* a-InGaO (In:Ga = 1:5), Ga atom (bonded to 4 O; 3.98 Å from the defect) at an O vacancy holding one H (charge +1; as H on metal; the missing O was bonded to 1 In and 2 Ga; nearest metals Ga at 1.6 Å, In at 2.3 Å, Ga at 2.7 Å, Ga at 2.9 Å and Ga at 3.2 Å): HSE06 on r2SCAN geometries (remark: such values missed their lab check; a learned potential made the glass; includes a lasting rearrangement of the glass) ⁷¹Ga NMR quadrupolar coupling parameter C_Q 12.3 MHz
* MgZnO₂ (Pmc2₁) containing 6.6×10²⁰ cm⁻³ Hf dopants on Zn sites (Hf occupancy of 3.12% of the Zn sites), ordered alloy, periodically repeated neutral dopants, lattice constants fixed at the undoped r2SCAN values, no SOC: DFT (r2SCAN) (remark: not checked against measurements) theoretical mean in-gap impurity-band position ⟨EIB⟩ − E_VBM 2.85 eV, theoretical E_min − E_VBM for the impurity band in the gap 2.46 eV, theoretical maximum energy of the in-gap impurity band (IB), referenced to Ev 2.96 eV, electron filling of the in-gap dopant band 100 %, in-gap IB weight on Hf 2 %, percentage of the dopant-induced band in the gap residing on the atoms next to hafnium 1 %
* S substituting for one Si atom at a depth of 1.6 Å in Ni/Si-terminated NiSi(010), b < a < c setting: r2SCAN+rVV10 on rescaled rev-vdW-DF2 geometries (remark: the same calculation in rev-vdW-DF2 missed its lab check on pure metals; metastable, as the impurity lies lower away from the site) substitutional formation energy E_f (μ_S from gaseous H₂S minus H₂, μ_Si from bulk solid Si) 0.81 eV, ΔE_seg (this site minus the equivalent site at 5.0 Å depth) -0.19 eV
* hydroxylated monoclinic HfO2(-111), with 2.3 terminal OH, 2.3 bridging OH and 2.3 H2O per nm², surface Hf atom (bonded to 6 O, and to O of the adsorbate; 2.0 Å below the adsorbate-free surface's top heavy atom) beside adsorbed atomic O, coverage 0.76 per nm²: HSE06 ΔSCF on r2SCAN+rVV10 geometries (remark: its lab check passed, but had no case like this; its calibration, in a metal, may not carry over; less sure for a transition metal in a compound) BE(Hf 4f7/2) relative to E_vac of the surface prior to adsorption (single-line experimental calibration) 20.91 eV
* bare (111) surface of cubic bixbyite In₂O₃, surface In atom (bonded to 5 O; 0.9 Å below the adsorbate-free surface's top heavy atom) beside intact adsorbed MoF6, adsorbed at a surface density of 0.56 × 10¹⁴ per cm²: r2SCAN ΔSCF on r2SCAN+rVV10 geometries (remark: its lab check passed, but had no case like this; partly dissociated, with a bond stretched by over 18%; at best metastable, as a reacted form is lower; a bond of the surface opens) XPS chemical shift of In 3d5/2 from the substrate component 0.06 eV, In 3d5/2 CLS in the initial-state approximation, relative to the substrate peak -0.04 eV, In 3d5/2 XPS shift due to final-state effects, measured from the substrate's own peak 0.10 eV
* one additional F atom incorporated in an amorphous Ta₅₀C₂₅N₂₅ matrix, in one cell, at the highest saddle of the easiest endless path, with nearby atoms Ta 2.10, Ta 2.16, N 2.23, N 2.25, Ta 2.40, Ta 2.57 Å away, without zero-point energy: RPBE on rescaled r2SCAN geometries (remark: not checked against measurements; an unconverged hop may be higher; for H in metallic glasses such barriers are mostly above the measured ones; a learned potential made the glass) overall activation barrier per atom for permeation from F₂ in the gas phase -0.42 eV
* elementary step Al(C₂H₅)* → C₂H₅* + Al* on an Al-terminated NiAl(100) slab: rev-vdW-DF2 (remark: this method missed its lab check; the barrier may be too low, as DFT didn't follow the whole path) Ea from the adsorbed reactant 0.66 eV
* Cu(CH3C(O)CHC(CH2)O) adsorbed on Al/Cu-terminated θ-CuAl2(101): RPBE//rev-vdW-DF2 (remark: the same calculation in rev-vdW-DF2 missed its lab check; some starts fell apart, so it may be short-lived) formation energy relative to Cu(s), CH₄(g), H₂O(g) and H₂(g) 6.05 eV
* C [Fd3̄m], S_C-S_C associate, charge state -1, Cs symmetry: RPBE at r2SCAN's lattice ⟨d(S–C)⟩ over 2 C neighbors of the defect S 1.657 Å
* OH/H-terminated Si₀.₅Ge₀.₅(100) (OH on Si and H on Ge of each dimer, alternating sides along the row), C atom (in C2H4; bonded to 2 H and C, and to Si of the surface) of reacted C2H4 (inserted into a surface Ge-Si bond), adsorbed at a surface density of 0.82 × 10¹⁴ per cm²: r2SCAN+rVV10 (remark: one random arrangement of the alloy; other products may be lower) r(C-H) 1.10 Å, C-C bond distance 1.52 Å, C–Si bond length to the surface 1.89 Å, vertical distance above the highest heavy atom of the adsorbate-free surface 0.1 Å
* antipolar orthorhombic (Pbca) HfO₂ co-doped with 3.12 cat.% La and 3.12 cat.% V, σ = 0, single SQS configuration, Hf₃₀LaVO₆₄: HSE06 on r2SCAN+rVV10 geometries (remark: not checked against measurements) offset of the highest occupied level from that of the polar Pca2_1 phase, aligned at the anions -0.10 eV, conduction band minimum relative to that of the polar Pca21 phase (aligned at the anions) -0.12 eV
* non-crystalline In–Ga–Zn oxide with [In]:[Ga]:[Zn] = 2:1:2, O atom (bonded to 3 In and 1 Ga; 3.67 Å from the defect) at an O vacancy with one H 2.1 Å away (charge -1; as H on metal; the missing O was bonded to 3 In and 1 Zn; the metals nearest to the vacant site are Zn at 1.7 Å, In at 1.7 Å, In at 2.1 Å, In at 2.6 Å and Zn at 3.6 Å): DFT (r2SCAN) (remark: such values missed their lab check; a learned potential made the glass; it may ionize in a larger cell; metals trap two of the electrons, and in HSE06 such forms are almost never as stable as charge +1) electric quadrupole coupling constant C_Q of the O-17 nucleus -1.92 MHz, asymmetry parameter η of the electric field gradient tensor 0.73
* MoP [P6̄m2], dissolved Pt, Δμi ≤ 0 and vacancy E_f ≥ 0 as the only bounds on the rich limits, no limits from other compounds: RPBE on r2SCAN geometries (remark: not checked against measurements) Mo-rich equilibrium activation enthalpy of interstitial diffusion, with its most stable site as the zero of energy 5.53 eV, P-rich equilibrium activation enthalpy of interstitial diffusion, with its most stable site as the zero of energy 6.35 eV
* the reaction SiCl2I* → SiClI* + Cl* on Co/Si-terminated CoSi2(110): RPBE//rev-vdW-DF2 Ea from the adsorbed reactant 0.50 eV
* interstitial P in the Pd(100) subsurface, areal phosphorus concentration 1.6 nm⁻², lowest-energy configuration with the atom 2.15–4.3 Å below the surface: rev-vdW-DF2 (remark: this method missed its lab check on pure metals) E_abs = E(host + P) − E(host) − [E(PH₃, gas) − 3/2 E(H₂, gas)] -1.36 eV, energy with respect to surface-adsorbed P 1.59 eV
* gaseous Zr(SiCl3)Cl3, name: trichloro(trichlorosilyl)zirconium: G0W0@ωB97X-D3(BJ)//ωB97X-D3(BJ) (remark: not checked against measurements) binding energy of occupied level 13 counted down from the HOMO, degenerate levels counted once 25.3 eV, binding energy of occupied level 14 counted down from the HOMO, degenerate levels counted once 26.3 eV, binding energy of occupied level 15 counted down from the HOMO, degenerate levels counted once 38.9 eV